## Cr2GaC MAX phase in P63/mmc
LAK results
DOS within ~0.2 eV of EF: 0.603 states/eV per atom

## Fe2Ga3Pt in P4/mmm
DFT (LDA) results
DOS within ~0.2 eV of EF: 0.823 states/eV per atom
maximum spin magnetic moment on a single atom: 0.000 Bohr magnetons

## Ti4RuAlC2 in P-6m2
DFT-PBEsol results
DOS within ~0.2 eV of EF: 0.647 states/eV per atom

## Hf2NbSe2Te4 in P3m1, +4.5% (0001) biaxial strain, out-of-plane dimension fixed
TASK results
DOS within ~0.2 eV of EF: 0.294 states/eV per atom

## Nb2Ni in I4/mcm
DFT (LDA) results
DOS within ~0.2 eV of EF: 1.218 states/eV per atom

## Cl4K2Ni in I4/mmm
DFT (LDA) results
DOS within ~0.2 eV of EF: 0.242 states/eV per atom
spin polarisation in the vicinity of the Fermi level: 13.63 %
maximum spin magnetic moment on a single atom: 0.350 Bohr magnetons

## Bi2Mn6Ni in P-62m, under biaxial strain of -2% in the (10-10) plane
HSE03 results
DOS within ~0.2 eV of EF: 0.203 states/eV per atom
maximum spin magnetic moment on a single atom: 4.479 Bohr magnetons
elastic strain energy: 3.517 meV/atom
average in-plane normal stress (+ tensile, − compressive): -1.463 GPa

## CuPdTi4 in I422
vdW-DF2 results
DOS within ~0.2 eV of EF: 1.631 states/eV per atom
relative energy vs. the P4/mmm polymorph: 152.4 meV/atom

## CoGeSiTi in Pmn2_1
DFT-r2SCAN results
DOS within ~0.2 eV of EF: 0.513 states/eV per atom

## MnFeNi4Ga2 in P4/mmm, +3% uniaxial strain along [001]
PBEsol+SOC results
remark: doubtful: the result may owe much to the strain of another method's geometry
DOS within ~0.2 eV of EF: 0.839 states/eV per atom

## Cr3IrN in Pm-3m
vdW-DF-C09 results
DOS within ~0.2 eV of EF: 1.312 states/eV per atom
maximum spin magnetic moment on a single atom: 0.000 Bohr magnetons

## Pt3Se4Te2 in Cm, pressure: 6 GPa
HSE06+D3(BJ) results
DOS within ~0.2 eV of EF: 0.196 states/eV per atom

## VSi in Fm-3m
MS2 results
DOS within ~0.2 eV of EF: 0.916 states/eV per atom
mean Fermi speed: 4.022 10⁵ m/s
relative energy vs. the P213 polymorph: 507.3 meV/atom

## Ti4MoC2N3 in R3m
r2SCAN-L results
DOS within ~0.2 eV of EF: 0.407 states/eV per atom

## GeNiZr in P4/nmm
optPBE-vdW results
DOS within ~0.2 eV of EF: 0.510 states/eV per atom

## InPd3 in Pm-3m
DFT (LDA) results
DOS within ~0.2 eV of EF: 0.808 states/eV per atom
mean Fermi speed: 3.619 10⁵ m/s
Hill-averaged shear modulus GH: 50.62 GPa
Young's modulus E in the Hill approximation: 139.6 GPa
stiffness matrix element C11: 224.8 GPa
stiffness matrix element C12: 174.4 GPa